Simulation summary

## 4H-SiC (P63mc), S atom occupying a C lattice site (SC) (site 1 of 2), 1 of 16 replaced
r2SCAN results
substitutional energy: 2.94 eV

## cubic Pd13Te3 (Fd-3m), Pb atom occupying a Pd lattice site (PbPd) (next to 10 Pd and 4 Te), 1 of 26 replaced
r2SCAN results
mean density of states in a window of roughly ±0.4 eV centred on E_F: 0.572 states/eV per atom

## rhombohedral Ni6Ga8Al (R-3), Zn atom occupying a Ga lattice site (ZnGa) (6-fold site), 1 of 16 replaced
HLE17 results
mean density of states in a window of roughly ±0.4 eV centred on E_F: 0.282 states/eV per atom

## rhombohedral W4Ni9 (R-3m)
MEAM (force field) results
remark: doubtful: it relaxed to a cell whose proportions differ from the given one's by over 8%
lowest zone-center optical phonon frequency (negative if imaginary): 189.1 cm⁻¹

## triclinic SnGe6 (P-1), Si atom occupying a Sn lattice site (SiSn), 1 of 4 replaced
LDA results
calculated energy of the lowest unoccupied state relative to the highest occupied state: 0.089 eV

## Cd2ZnSe3 (P3m1), (11-20) surface, 8.4 Å film
HSE06 results
average distance from each atom to its closest neighbor: 2.515 Å
slab thickness d between the centres of the outermost atoms: 6.961 Å
shortest nearest-neighbor distance: 2.403 Å

## tetragonal Mg4ZrZn5(110) (P4/mmm), 9.1 Å slab
r2SCAN results
surface energy σ: 0.99 J/m^2

## monoclinic Zr8NO3 (C2/m), neutral vacancy on the O sublattice (VO) (site 1 of 2), calculated in a cell of 36 atoms
PBEsol results
mean density of states in a window of roughly ±0.4 eV centred on E_F: 0.581 states/eV per atom

## Ag4CdGe2S7 (Cc), Ni substituting for Ag (site 4 of 4), 1 in 8
r2SCAN+rVV10 results
remark: doubtful: it includes the strain energy of another functional's geometry
substitutional energy: 0.20 eV

## hexagonal BaFe2H6(10-11) (P6/mmm), 9.2 Å slab
HISS results
remark: doubtful: this k-mesh is coarse for a metal
work function: 3.45 eV

## triclinic In4Ga3As7 (P1), neutral vacancy on the Ga sublattice (VGa) (site 3 of 3), calculated in a cell of 28 atoms
r2SCAN+D3(BJ) results
calculated maximum bandgap in the neighbourhood of the Fermi energy: 0.357 eV
calculated energy of the lowest unoccupied state relative to the highest occupied state: 0.000 eV

## trigonal K2SnF6 (P-3m1)
PBEsol results
direction-averaged optical dielectric constant: 2.139
static refractive index n(0) averaged over directions: 1.462
optical birefringence (extraordinary minus ordinary): -0.012

## SrGe2I5Br (Cm)
r2SCAN+rVV10 results
hole effective mass m_h* harmonically averaged over directions: 1.088 m0
mixing enthalpy with respect to C2/m SrGe2Br6 and C2/m SrGe2I6: 16.57 meV/atom

## monoclinic Mn3FeB4 (Pm), Cu atom occupying a Fe lattice site (CuFe), 1 of 4 replaced
r2SCAN results
mean density of states in a window of roughly ±0.4 eV centred on E_F: 0.358 states/eV per atom
spin polarization near E_F: -3.72 %
total spin moment m_s of the cell: 30.89 Bohr magnetons
maximum site-projected spin moment: 2.366 Bohr magnetons

## CuZn2Al, (100) slab, ≈9-Å-thick layer with the outermost Al substituted by Ga, indices in the ordered crystal's lattice basis
PBEsol results
average distance from each atom to its closest neighbor: 2.587 Å
distance between the outermost atomic planes: 6.844 Å
first-neighbor distance from a substitutional site to the film's host atoms: 2.635 Å

## cubic YAg5 (F-43m), Pt atom occupying an Ag lattice site (PtAg) (6-fold site), 1 of 20 replaced
r2SCAN results
a: 7.740 Å
average distance from the dopant site to its 6 nearest neighbors: 2.751 Å
volumetric strain based on volume per atom: -0.579 %

## tetragonal NbSn2(001) (I4/mmm), 9.3 Å slab
r2SCAN+D3(BJ)-ATM results
work function: 4.01 eV

## cubic MgZrAuAg (F-43m)
HSE06 results
mean density of states in a window of roughly ±0.4 eV centred on E_F: 0.394 states/eV per atom

## monoclinic Sc4BiAs2 (P21/m), Sb atom occupying a Bi lattice site (SbBi), 1 of 4 replaced
r2SCAN results
mean density of states in a window of roughly ±0.4 eV centred on E_F: 0.587 states/eV per atom

## IrN2 (P21/c)
r2SCAN results
mean atomic volume: 9.3 Å³ per atom

## tetragonal Sc2Pd9Te (P4/mmm), Pt atom occupying a Pd lattice site (PtPd) (site 4 of 4), 11.1% Pt-doped
HSE06 results
mean density of states in a window of roughly ±0.4 eV centred on E_F: 0.369 states/eV per atom

## tetragonal MgLaY (I4mm)
PBEsol results
mean density of states in a window of roughly ±0.2 eV centred on E_F: 1.241 states/eV per atom
Fermi velocity averaged over the Fermi surface: 2.435 10⁵ m/s
Hill shear modulus: 19.07 GPa
Young's modulus (Voigt–Reuss–Hill average): 48.93 GPa
elastic constant C11: 57.90 GPa
elastic constant C12: 20.74 GPa

## tetragonal HfTaAu(100) (P4/nmm), 5.1 Å slab
r2SCAN results
work function: 3.81 eV

## hexagonal Ru5Pt(11-20) (P-6m2), 4.1 Å slab
PBEsol results
surface energy σ: 3.35 J/m^2